{"formula": "Ta3MoC4", "sg": "#221", "xc": "DFT-LDA", "formation energy per atom [eV atom⁻¹]": -0.47}
{"formula": "Hf2Zr3Al", "sg": "#38", "xc": "r2SCAN meta-GGA", "formation energy per atom [eV atom⁻¹]": -0.14}
{"formula": "ordered HgSe0.125S0.375Te0.5", "sg": "#5", "xc": "optPBE-vdW", "formation energy per atom [eV atom⁻¹]": -0.09}
{"formula": "SrPt2CuGa", "sg": "I-4m2", "xc": "r2SCAN meta-GGA", "formation energy per atom [eV atom⁻¹]": -0.68}
{"formula": "ordered Sc2Mg0.75Zn0.25Ga", "sg": "#221", "xc": "PET-OMat-S (machine-learned potential)", "formation energy per atom [eV atom⁻¹]": -0.39}
{"formula": "Y4In2O9", "sg": "#8", "xc": "TM", "remark": "doubtful: it includes the strain energy of another functional's geometry", "formation energy per atom [eV atom⁻¹]": -2.97}
{"formula": "RuPb8", "sg": "#189", "xc": "MACE-MPA-0 (machine-learned potential)", "formation energy per atom [eV atom⁻¹]": 0.11}
{"formula": "Ti3Se5Te", "sg": "P31m", "xc": "BEEF-vdW", "formation energy per atom [eV atom⁻¹]": -1.03}
{"formula": "CdNi3O4", "sg": "#223", "xc": "AM05", "remark": "doubtful: it includes the strain energy of another functional's geometry", "formation energy per atom [eV atom⁻¹]": -0.90}
{"formula": "Zr5AgIn4", "sg": "#123", "xc": "r2SCAN+rVV10", "formation energy per atom [eV atom⁻¹]": -0.38}
{"formula": "NbW2SSe5", "sg": "#8", "xc": "r2SCAN+D3(BJ)", "formation energy per atom [eV atom⁻¹]": -0.79}
{"formula": "PtSnS", "sg": "#29", "xc": "DFT (PBEsol)", "formation energy per atom [eV atom⁻¹]": -0.65}
{"formula": "MnNi3Te3Se", "sg": "R3m", "xc": "HSE06 hybrid DFT", "remark": "doubtful: it includes the strain energy of another functional's geometry", "formation energy per atom [eV atom⁻¹]": 0.03}
{"formula": "SrIrZnSn", "sg": "R3m", "xc": "mBEEF", "remark": "doubtful: it includes the strain energy of another functional's geometry", "formation energy per atom [eV atom⁻¹]": -0.43}
{"formula": "LaCmCl6", "sg": "#174", "xc": "MS0", "formation energy per atom [eV atom⁻¹]": -2.44}
{"formula": "FrLi2AgS2", "sg": "#12", "xc": "rSCAN", "formation energy per atom [eV atom⁻¹]": -0.94}
{"formula": "CaGa4O7", "sg": "C2/c", "xc": "MACE-MPA-0 (machine-learned potential)", "formation energy per atom [eV atom⁻¹]": -2.26}
{"formula": "ordered Ta0.8Nb0.2Mo", "sg": "#123", "xc": "r2SCAN+SOC", "remark": "doubtful: it includes the strain energy of another functional's geometry", "formation energy per atom [eV atom⁻¹]": -0.19}
{"formula": "Ni2AuIn2", "sg": "P4/mbm", "xc": "PET-OMat-S (machine-learned potential)", "formation energy per atom [eV atom⁻¹]": -0.14}
{"formula": "AgCuIn2S4", "sg": "#121", "xc": "DFT (PBEsol)", "formation energy per atom [eV atom⁻¹]": -0.48}
{"formula": "beta-Al2TiO5", "sg": "#63", "xc": "MACE-MPA-0 (machine-learned potential)", "formation energy per atom [eV atom⁻¹]": -3.18, "measured": "formation enthalpy -2625.5 kJ/mol (298 K)"}
{"formula": "ScIrO4", "sg": "#14", "xc": "SevenNet-0 (machine-learned potential)", "formation energy per atom [eV atom⁻¹]": -1.90}
{"formula": "Si2SeS", "sg": "P1", "xc": "RPA@r2SCAN", "formation energy per atom [eV atom⁻¹]": -0.46}
{"formula": "Pd5AuAl6", "sg": "#10", "xc": "DFT (PBEsol)", "formation energy per atom [eV atom⁻¹]": -0.81}